DFT results

gaseous SiF4(NH3), name: amminetetrafluorosilicon by ωB97M-V//ωB97X-D3(BJ) (remark: not checked against measurements) => adiabatic ionization energy (the cation is in loosely held pieces) 10.11 eV
hydroxylated monoclinic HfO2(001) surface (7.6 bridging OH/nm²), Mo atom (in ClMoO2; bonded to 2 O and Cl, and to 3 O of the surface) of the adsorbed product of the step O-H* + MoO2Cl2 → O-MoO2Cl* + HCl, areal coverage of 0.95 per square nanometer by r2SCAN+rVV10 (remark: the product may have lower forms) => shortest bond length Mo-O 1.69 Å, longest bond length Mo-O 1.75 Å, bond length Mo-Cl 2.37 Å, shortest bond length Mo-O (to the surface) 1.98 Å, longest bond length Mo-O (to the surface) 2.23 Å, height above the adsorbate-free surface's top heavy atom 1.0 Å